DFT results

eta-Ti3N2, at 4.5 gigapascals | DFT-r2SCAN | D(E) averaged from about 0.2 eV below to about 0.2 eV above EF: 0.395 states/eV per atom
CoAsS (space group Pmn21), +1.2% shear strain between [010] and [001] | OFR2 | D(E) averaged from about 0.2 eV below to about 0.2 eV above EF: 0.055 states/eV per atom | energy relative to the unstrained structure: 0.861 meV atom⁻¹ | shearing stress: 1.590 GPa
TaVMo2 (space group C2/m) | r²SCAN+D3(BJ)-ATM+SOC | D(E) averaged from about 0.2 eV below to about 0.2 eV above EF: 0.811 states/eV per atom | average Fermi velocity: 5.322 10⁵ m/s
MoHfFeAl (space group P4mm) | WC | D(E) averaged from about 0.2 eV below to about 0.2 eV above EF: 0.915 states/eV per atom | average Fermi velocity: 2.434 10⁵ m/s | spin polarization ratio near the Fermi energy: 37.27 % | maximum atom-resolved spin moment: 1.047 Bohr magnetons
MgRuPdIn (space group F-43m), -2.4% (111) biaxial strain | DFT (LDA) | D(E) averaged from about 0.2 eV below to about 0.2 eV above EF: 0.388 states/eV per atom | average Fermi velocity: 5.841 10⁵ m/s | energy relative to the unstrained structure: 19.20 meV atom⁻¹ | half-trace of the in-plane stress tensor (compression negative): -8.421 GPa
CsCl-type FeSi, -2% (110) biaxial strain | HSE12s (remark: doubtful: the average over energy may be far from the value at the Fermi level itself, and can even change the other way) | D(E) averaged from about 0.2 eV below to about 0.2 eV above EF: 0.040 states/eV per atom
YRh2NiB (space group P4/mmm) | DFT-HSE06 | D(E) averaged from about 0.2 eV below to about 0.2 eV above EF: 0.052 states/eV per atom | modulus of rigidity (Hill average): 87.40 GPa | aggregate Young's modulus Y (VRH): 227.0 GPa | elastic stiffness constant C11: 350.9 GPa | elastic stiffness constant C12: 125.5 GPa | elastic stiffness constant C13: 107.2 GPa
AgPtNiZn (space group I-4m2) | DFT-PBEsol | D(E) averaged from about 0.2 eV below to about 0.2 eV above EF: 0.597 states/eV per atom | average Fermi velocity: 5.012 10⁵ m/s | modulus of rigidity (Hill average): 41.56 GPa | aggregate Young's modulus Y (VRH): 115.8 GPa | elastic stiffness constant C11: 201.0 GPa | elastic stiffness constant C12: 179.1 GPa
ScW2Al4 (space group I4/mmm) | MS1 | D(E) averaged from about 0.2 eV below to about 0.2 eV above EF: 0.450 states/eV per atom
MgHf2Ir3 (space group P4/mmm) | r²SCAN+D3(BJ)-ATM | D(E) averaged from about 0.2 eV below to about 0.2 eV above EF: 0.394 states/eV per atom
ZrTi2AgN (space group P4/mmm), +2% uniaxial strain along [110] | r²SCAN+D3(BJ)+SOC | D(E) averaged from about 0.2 eV below to about 0.2 eV above EF: 0.787 states/eV per atom | energy relative to the unstrained structure: 4.342 meV atom⁻¹ | uniaxial stress (+ tensile, − compressive): 4.703 GPa
Cu2Sb-type MnAlGe (space group P4/nmm), +1% uniaxial strain along [001] | DFT-r2SCAN | D(E) averaged from about 0.2 eV below to about 0.2 eV above EF: 0.324 states/eV per atom | spin polarization ratio near the Fermi energy: 48.20 % | maximum atom-resolved spin moment: 2.616 Bohr magnetons | energy relative to the unstrained structure: 1.120 meV atom⁻¹ | uniaxial stress (+ tensile, − compressive): 2.291 GPa; vs experimental value: unstrained MnAlGe (Cu2Sb type, P4/nmm): ordered moment 1.7 μB (for Mn, M(I) site)
Pt2PdSi (space group Fmmm) | LAK | D(E) averaged from about 0.2 eV below to about 0.2 eV above EF: 0.229 states/eV per atom
Hf2ZnN (space group P63/mmc) | revTPSS | D(E) averaged from about 0.2 eV below to about 0.2 eV above EF: 0.393 states/eV per atom
Pd2Ni2GeSi (space group P4mm) | DFT-r2SCAN | D(E) averaged from about 0.2 eV below to about 0.2 eV above EF: 0.148 states/eV per atom | isotropically averaged Drude plasma energy: 3.559 eV | bare in-plane plasma frequency ωp,ab: 3.632 eV | c-axis Drude plasma frequency: 3.411 eV | ⟨ρλ⟩ (orientational average): 26.19 10⁻¹⁶ Ω m² | basal-plane ρλ: 24.62 10⁻¹⁶ Ω m²
Nb2Fe (space group I4/mcm) | WC | D(E) averaged from about 0.2 eV below to about 0.2 eV above EF: 1.078 states/eV per atom
PtPd2Al (space group P4/mmm), constrained to the PtPd2In lattice | r²SCAN+SOC | D(E) averaged from about 0.2 eV below to about 0.2 eV above EF: 0.750 states/eV per atom | average Fermi velocity: 3.564 10⁵ m/s
Pd4InGaAl4 (space group C2/m), uniaxial strain ε = -1% along [001] | DFT-PBEsol | D(E) averaged from about 0.2 eV below to about 0.2 eV above EF: 0.255 states/eV per atom | energy relative to the unstrained structure: 0.764 meV atom⁻¹ | uniaxial stress (+ tensile, − compressive): -1.481 GPa
Sn2Si2CGe3 (space group Amm2), uniaxial strain ε = -1.5% along [001] | v2-sregTM (remark: doubtful: the k-mesh, or the interpolation on it, may be too coarse) | D(E) averaged from about 0.2 eV below to about 0.2 eV above EF: 0.130 states/eV per atom
InB2AsSb2 (space group P3m1) | DFT-PBEsol | D(E) averaged from about 0.2 eV below to about 0.2 eV above EF: 0.309 states/eV per atom | elastic stiffness constant C11: 142.9 GPa | elastic stiffness constant C12: 46.81 GPa | elastic stiffness constant C13: 24.78 GPa | elastic stiffness constant C33: 82.98 GPa | elastic stiffness constant C44: -3.87 GPa
NbMoS3Se (space group P3m1) | LDA (VWN) | D(E) averaged from about 0.2 eV below to about 0.2 eV above EF: 0.487 states/eV per atom
Sn2Te3 (space group P-3m1) | mBEEF | D(E) averaged from about 0.2 eV below to about 0.2 eV above EF: 0.449 states/eV per atom
Ba2As (space group I4/mmm) | rMS-RPBEl | D(E) averaged from about 0.2 eV below to about 0.2 eV above EF: 0.544 states/eV per atom
CaAuBi (space group P63mc), constrained to the CaAuSb lattice | DFT-r2SCAN | D(E) averaged from about 0.2 eV below to about 0.2 eV above EF: 0.207 states/eV per atom